Formula & Symmetry & System & Method & Result \\
\hline
zinc germanium nitride & #160 & (0001) biaxial strain, ε = +1.6% & PET-OMAD-S (machine-learned potential) & lowest optical phonon at the zone centre (negative if imaginary) 119.7 cm⁻¹ \\
ErBaPI2 & #187 & at p = 6 GPa & r2SCAN meta-GGA & magnetic moment 0.6 μB/atom \\